Simulation summary

HSE06 on r2SCAN geometries gives an O atom (neighbours Ga at 1.82 Å (which has 4 O), In at 2.07 Å (4 O), In at 2.20 Å (5 O); 2.48 Å from the defect) at interstitial H (charge -1; as H on metal; nearest metals In at 2.0 Å, In at 2.0 Å, Zn at 2.4 Å, Zn at 2.9 Å and In at 3.1 Å) in low-density amorphous structure of InGaZnO4 at 5.53 grams per cubic centimetre (remark: such values missed their lab check; a learned potential made the glass; usually not the lowest form at this charge) an electric quadrupole coupling constant C_Q of the O-17 nucleus of 6.15 MHz and an EFG asymmetry parameter η of 0.13.